G₀W₀@r2SCAN gives hexagonal KNbSe2 (P6_3/mmc) (start: r²SCAN) a ΔEg (direct minus fundamental, G0W0 from r²SCAN) of 0.30 eV.